Computed values

Compound & Space group & Case & Functional & RPBE band gap [eV] \\
\hline
NbZnAl2 & P4/mmm & compare: mixture & RPBE & 0.00 \\